ordered Ta0.5Nb0.5P (space group C2, No. 5), neutral vacant P site (site 3 of 4), 36-atom simulation cell / r2SCAN+D3(BJ)-ATM / calculated energy gap between occupied and unoccupied states: 0.000 eV